formula & space group & theory & Sommerfeld constant γ from r2SCAN [mJ/(mol K²)] \\
\hline
NOTi6 & P-31c & r²SCAN with the coupling to phonons & 11.27 \\
N2Ti4Zn & Cmcm & r²SCAN with the coupling to phonons & 6.67 \\
V3N2 & R-3c & r²SCAN with the coupling to phonons & 15.68 \\
Rh3Zn4 & R-3 & r²SCAN with the coupling to phonons & 7.82 \\
CHf3Sb & Cmcm & r²SCAN with the coupling to phonons & 6.18 \\
Al3PdPr3Pt2 & P-62m & r²SCAN with the coupling to phonons & 20.02 \\
Ge4La3Ni4 & Immm & r²SCAN with the coupling to phonons & 30.64 \\
Ca3Sn5 & Cmcm & r²SCAN with the coupling to phonons & 10.41 \\
Bi5Sc6Te & C2/m & r²SCAN with the coupling to phonons & 8.56 \\
HfSi2Ta3 & Fmm2 & r²SCAN with the coupling to phonons & 10.68 \\
NiPd2Sn4 & R-3m & r²SCAN with the coupling to phonons & 7.25 \\
GaPdSm & Pnma & r²SCAN with the coupling to phonons & 6.34 \\
OTi4 & Pmmm & r²SCAN with the coupling to phonons & 10.82 \\
Sr2Pt4In3 & Cmce & r²SCAN with the coupling to phonons & 12.31 \\
ZrCu4Ag & F-43m & r²SCAN with the coupling to phonons & 13.44 \\
KORb6 & C2/c & r²SCAN with the coupling to phonons & 12.18 \\
C2N3Sc8 & C2/m & r²SCAN with the coupling to phonons & 11.23 \\
La2Pd2In & P4/mbm & r²SCAN with the coupling to phonons & 13.29 \\
Nd4SbTe3 & I4/mmm & r²SCAN with the coupling to phonons & 12.15 \\
D03 AlCu3 & - & r²SCAN with the coupling to phonons & 3.12 \\
InNi2Tm2 & P4/mbm & r²SCAN with the coupling to phonons & 8.13 \\
Au2Sb2Sr & P2_1/m & r²SCAN with the coupling to phonons & 5.34 \\
Cl2ILa4Pb2 & P-3m1 & r²SCAN with the coupling to phonons & 7.37 \\
La4Si2I3 & P-3m1 & r²SCAN with the coupling to phonons & 9.74 \\
Hf3N4Zr & P-6m2 & r²SCAN with the coupling to phonons & 1.61 \\
Ho2Sb4Zn & P-4m2 & r²SCAN with the coupling to phonons & 8.35 \\
Al3Ba3Ga2 & P6_3/mmc & r²SCAN with the coupling to phonons & 14.84 \\
NiPt3Si4 & P2_1/m & r²SCAN with the coupling to phonons & 6.38 \\